Computed values

crystal  case  theory  remark  Gibbs free energy of the reactant complex relative to the separated reactants at 25 °C [kJ/mol]  Gibbs free energy of the first intermediate (adduct) relative to the separated reactants at 25 °C [kJ/mol]  free energy at 25 °C of the second activated complex (2 hydrogen transfers) relative to the sum of the individual reactant free energies [kJ/mol]  ΔG(separated reactants → adduct Int2) at 25 °C [kJ/mol]  ΔG(TS3, Si–F formation) vs. separated reactants at 25 °C [kJ/mol]  Gibbs energy ΔG at 25 °C of the third intermediate (an adduct) referenced to infinitely separated reactants [kJ/mol]
silicon nitride Si-N scission by HF2⁻ with NH4⁺ (aqueous, cluster model SiF3-NHSiH3)  with 3 extra water molecules treated explicitly, 1 mol L⁻¹ preassembled etchant, via an associative pathway  LC-ωPBE-D3(BJ)/SMD//B3LYP-D4  this method missed its lab check  24.7  -15.3  8.3  -7.2  0.4  -79.3